Calculated properties

With r²SCAN+U, we obtain for GdNi₂O₄ (space group C2/c) an average QTAIM atomic volume of Gd of 13.7 Å3, an average QTAIM atomic volume of Ni of 9.2 Å3 and an average QTAIM atomic volume of O of 11.4 Å3.
With r2SCAN, we obtain for Sc3RuPd2 (space group P4/mmm) a real part ε1 of the complex permittivity for 633 nm light of -3.3 and an imaginary permittivity ε″ at 633 nm of 12.
Calculations on Sc₅TiIr₆ (space group Immm) with r2SCAN yield an average QTAIM atomic volume of Sc of 9.4 Å3, an average QTAIM atomic volume of Ti of 9.1 Å3 and an average QTAIM atomic volume of Ir of 23.3 Å3.
Calculations on Sr8AsP3Cl4 (space group R-3m) with r²SCAN+rVV10 yield an in-plane electron effective mass m*ab of 0.47 m₀ and an effective electron mass in the c direction of 0.46 m₀.
With r²SCAN+rVV10, we obtain for C₄H₇ONICl (space group P1̄) an average QTAIM charge of C of 0.52 e, an average QTAIM charge of H of 0.07 e, an average QTAIM charge of O of -1.19 e, an average QTAIM charge of N of -1.29 e, an average QTAIM charge of I of 0.40 e and an average QTAIM charge of Cl of -0.49 e.
With r²SCAN+U, we obtain for Cu₂AsO₄ (space group P1̄) a V/N of 12.6 Å³ per atom.
With r2SCAN, we obtain for Ac6ReO12 (space group R-3) a magnetization of 0.035 T.
Calculations on NaLiPaCl6 (space group P-31c) with r²SCAN+rVV10 yield an EFG asymmetry parameter η at the Cl site of 0.74, a modulus of the chlorine nuclear quadrupole coupling e²Qq/h of 6.97 MHz and a highest nuclear quadrupole resonance frequency of chlorine of 3.79 MHz.